Crystal & Symmetry & Theory & Result \\
\hline
monoclinic Au2Ag3Pd3In2 & Pm, #6 & SevenNet-l3i5 (machine-learned potential) & arithmetic mean of the Voigt and Reuss shear moduli 23.99 GPa; E_VRH 66.72 GPa; largest normal-mode wavenumber at the simulation cell's Brillouin-zone center 182.6 cm-1; Poisson's ratio (Voigt–Reuss–Hill average) 0.391; polycrystalline longitudinal elastic wave velocity v_l 3.389 km s⁻¹; aggregate shear-wave velocity V_S 1.436 km s⁻¹ \\
orthorhombic RbLaSi4 & C222_1, #20 & DFT (LDA) & density of states N(E) averaged over approximately E_F ± 0.4 eV 0.291 states/eV per atom \\